Simulation summary

| compound | theory | remark | highest occupied level relative to the bulk valence band maximum [eV] | lowest empty level relative to the bulk conduction band minimum [eV] |
|---|---|---|---|---|
| Σ35 (513)[11-2] symmetric tilt grain boundary in diamond-cubic Ge | DFT (r2SCAN) | from thin grains and few k-points, so it can be tenths of an eV off | -0.08 | 0.36 |
| (210) twin boundary in the monoclinic phase of HfO2 | DFT-PBEsol | from thin grains and few k-points, so it can be tenths of an eV off; the two grains' band edges are offset, which narrows the gap; a lower structure may exist | -0.01 | 0.04 |
| Σ3 (111)[1-10] symmetric tilt grain boundary in rock-salt MgO | DFT-PBEsol | from thin grains and few k-points, so it can be tenths of an eV off | 0.33 | 0.00 |
| the (-111) twin boundary in β-Ga2O3 | DFT-PBEsol | from thin grains and few k-points, so it can be tenths of an eV off | 0.14 | -0.17 |
| Σ49 (853)[-111] symmetric tilt grain boundary in diamond-cubic Si | DFT-PBEsol | from thin grains and few k-points, so it can be tenths of an eV off; a lower structure may exist; may depend on the cell's size | -0.11 | 0.15 |
| (111)/[1-10] symmetric tilt GB of rutile TiO2 | DFT-PBEsol | from thin grains and few k-points, so it can be tenths of an eV off; the two grains' band edges are offset, which narrows the gap; may depend on the cell's size | -0.13 | 0.08 |
| Σ17 (410)[001] symmetric tilt grain boundary in rutile SnO2 | DFT (r2SCAN) | from thin grains and few k-points, so it can be tenths of an eV off; the two grains' band edges are offset, which narrows the gap; a lower structure may exist; may depend on the cell's size | 0.16 | 0.05 |
| the Σ13 (510)[001] symmetric tilt grain boundary in diamond-cubic C | DFT-PBEsol | from thin grains and few k-points, so it can be tenths of an eV off; a lower structure may exist | -0.47 | -0.81 |
| the (01-12) twin boundary in corundum Al2O3 | DFT (r2SCAN) | from thin grains and few k-points, so it can be tenths of an eV off | 0.05 | -0.25 |
| the (001) twin boundary in monoclinic ZrO2 | DFT (r2SCAN) | from thin grains and few k-points, so it can be tenths of an eV off; may depend on the cell's size | -0.08 | 0.16 |